DFT results

PBEsol gives a silicon-for-boron substitution in CaB₂PtO₆ (space group R3̄) (Si doping level: 25%) a net spin magnetic moment per cell of 1 μB and a largest local spin magnetic moment μ_spin of 0.510 μB.
PBE predicts that the ordered Ga₀.₂Al₀.₈As₀.₈Sb₀.₂(112̄0) surface (space group R3m) (film 4.1 angstroms in thickness) has an EA of 3.59 eV.